Calculated properties

Within PBEsol on HSE06 geometries, In on Ga's site next to a vacancy of N in wurtzite GaN (space group P63mc) (charge 0, spin 1/2, about Cs symmetry, nucleus: Ga with 3 N at 1.93 to 1.97 Å, 3.32 Å from the atom with the most spin, mean of 2 alike) (remark: the isotropic part lacks core polarization) is found to have an isotropic ⁶⁹Ga hyperfine coupling a of 575 MHz and an axial ⁶⁹Ga hyperfine coupling b (A∥ = a + 2b) of 23.2 MHz.